First-principles data

| crystal | space group | system | functional | density of states within about 0.4 eV of the Fermi level [states/eV per atom] |
|---|---|---|---|---|
| Pd2CuAs | Fm-3m | Li substituting for Cu, 1 in 8 | BEEF-vdW | 0.437 |